Crystal & Symmetry & Theory & Energy offset between the first and second valence bands [eV] \\
\hline
MgZr$_2$O$_5$ (magnesium zirconium oxide) & Cmcm & DFT (r2SCAN) & 0.05 \\
InZr$_3$F$_{15}$ (indium zirconium fluoride) & R$\bar{3}$c & DFT (r2SCAN) & 0.00 \\